{"compound": "AlB3N4", "space_group": "Imm2", "method": "PET-OMat-S+D3(BJ) (machine-learned potential)", "volume per atom [Å^3/atom]": 10.6}
{"compound": "NaCrSe2", "space_group": "R-3m", "system": "+1.5% uniaxial strain along [1-100], other dimensions held", "method": "DFT-PBEsol", "largest local magnetic moment (spin contribution) [Bohr magnetons]": 2.806, "E_strain [meV atom⁻¹]": 1.316, "σ (uniaxial, tension positive) [GPa]": 1.622, "measured": "unstrained NaCrSe2 (R-3m): ordered moment = 2.3 μB (for Cr, neutron diffraction)"}
{"compound": "GeSi7", "space_group": "R3m", "system": "-3% biaxial strain parallel to (0001)", "method": "DFT (LDA)", "avg. in-plane stress (+ = tension) [GPa]": -7.154}
{"compound": "MoN2Ti3", "space_group": "Imm2", "system": "-3% biaxial strain parallel to (100)", "method": "DFT-r2SCAN", "longest Ti bond length in the first coordination shell [Å]": 2.153, "(100) out-of-plane strain [%]": 3.226}